{"formula": "La3Cu3Bi4", "sg": "No. 220", "xc": "HSE06", "theoretical band gap [eV]": 0.53}
{"formula": "ZrVCl6", "sg": "No. 162", "xc": "HSE06", "theoretical band gap [eV]": 2.51}